First-principles data

TiRu [Pm-3m, no. 221], at the lattice parameters of TiCo by DFT (PBE) => density of states N(E) averaged over approximately E_F ± 0.2 eV 0.255 states/eV per atom, average electron speed at the Fermi level 7.830 10⁵ m/s, isotropically averaged Drude plasma energy 5.501 eV, bulk resistivity × MFP, directional mean 12.64 10⁻¹⁶ Ω m²
PtNiGe2 [P21/m, no. 11], biaxially strained by -0.75% in the (001) plane by optB88-vdW => density of states N(E) averaged over approximately E_F ± 0.2 eV 0.388 states/eV per atom, E_strain 1.040 meV atom⁻¹, mean in-plane stress (negative in compression) -1.275 GPa